Calculated properties

Q: What does r²SCAN on r²SCAN+rVV10 geometries give for a surface Hf atom (bonded to 6 O, and to O of the adsorbate; 1.1 Å below the adsorbate-free surface's top heavy atom) beside intact adsorbed EtOH on bare monoclinic HfO2(001) (coverage 0.95 per nm²) (remark: the surface is metastable, as it has a lower form; at best metastable, as a reacted form is lower)?
A: The ground-state q_Bader(Hf) is 2.61 e and the QTAIM charge of Hf in the presence of the core hole, including the hole's charge is 2.74 e.